Simulation summary

Compound & Symmetry & Functional & Mean Bader effective charge QB of Li [e] & Mean Bader effective charge QB of Co [e] & Mean Bader effective charge QB of Ti [e] & Mean Bader effective charge QB of Se [e] \\
\hline
lithium cobalt titanium selenide LiCoTiSe₃ & P2₁/m & r2SCAN & 0.90 & 0.48 & 1.67 & -1.02 \\